Calculated properties

crystal, symmetry, case, theory, result
RhAl8 (110) surface, "I4/mmm, No. 139", 11.9 Å thick, rev-vdW-DF2, work function φ 4.7 eV
La2Ni3 (110) surface, "Cmce, No. 64", 4.4 Å thick, vdW-DF, average DOS within approximately ±0.2 eV of the Fermi level 0.970 states/eV per atom